Calculated properties

According to CCSD(T) embedded in RPA+, V_O-mediated F_O diffusion in tetragonal ZrO2 (q = +1) (remark: At the highest saddle the closed shell isn't the lowest electronic state; The program warned of excitonic_instability and gap_may_close; A doubles amplitude reaches 0.19, so one determinant may be a poor start; this method missed its lab check) has an activation energy for migration in the (0 0 1) plane of 1.85 eV.
At the r2SCAN with HSE06 band edges level, the point defect N_O in W2LaRbO8 [C2/m, #12] (4i Wyckoff site with reduced coordinates (0.49, 0, 0.65)) (remark: further charges may be stable) shows a PL FWHM (300 K, electron capture, initial charge 0) of 0.67 eV.
According to DFT (r2SCAN), the point defect V_N^{×} in orthorhombic Zr3N4 (Wyckoff position 4c at (0.4, 0.25, 0.97), N-rich limit) has a formation energy E_f of 2.86 eV.
At the r2SCAN+rVV10 level, Ti2SbTe2 [R-3m] shows a theoretical monolayer band gap of 0.00 eV.
According to DFT (r2SCAN), the (100) surface of RhPtIn4 [P4/mmm] (ending in PtIn2 over RhIn2) has a WF of 4.36 eV.
According to hybrid DFT (HSE06), a B1 CrN(2 1 0) slab (CrN termination above CrN, from the bulk band edges) has an ionisation energy of 4.74 eV.
At the DFT (r2SCAN) level, a neutral Cu vacancy in CuNbO3 [P21/c] (Cu-rich) shows a formation energy E_f of -0.26 eV.
At the DFT (r2SCAN) level, S on C's site next to interstitial C in 4H-SiC [P63mc] (remark: S_C–C_i(+3) is lower with its parts further apart; the host may rearrange around S_C–C_i(+3); S_C–C_i(+2) is lower with its parts further apart) shows a (2+/3+) triple donor level above the valence band of 0.22 eV.